- Ga3 P2 Sb1(11-20) [P3m1], t$_{film}$ = 8.0 Å: PBEsol ionization potential 4.9 eV
- Bi1 Sb3 Se3 Te3 [Cm], isolated sheet, 1-layer slab: HSE06@PBE (remark: doubtful) ionization potential 5.1 eV
- La1 O8 Si2 Ta1(100) [I-4m2], t$_{film}$ = 10.3 Å: PW91 ionization potential 6.9 eV
- Pb1 S1 Sn1 Te1(11-20) [R3m], t$_{film}$ = 4.3 Å: HSE06 ionization potential 5.0 eV
- AlPO4 [P21], (001) surface, 4.5 Å film: PBE ionization potential 8.2 eV
- Bi2 Ge2 Se5 [P-3m1], isolated sheet, 1-layer slab: PBE0@PBE ionization potential 6.0 eV
- GaNbO4 [C2/m], (001) surface, 18.9 Å film: PBEsol ionization potential 7.0 eV
- orthorhombic zinc monoarsenide(100), t$_{film}$ = 8.6 Å: PBE ionization potential 5.0 eV
- boron nitride [Fmm2], isolated sheet, 1-layer slab: r²SCAN ionization potential 6.0 eV
- GeSi5 [Imm2], (100) surface, 5.8 Å film, hydrogen-capped: LDA ionization potential 4.9 eV
- ordered InP$_{0.5}$Sb$_{0.5}$(11-20) [P3m1], t$_{film}$ = 8.7 Å: r²SCAN ionization potential 5.2 eV
- H3 I1 Sr2(11-20) [P-3m1], t$_{film}$ = 4.2 Å: LDA ionization potential 4.8 eV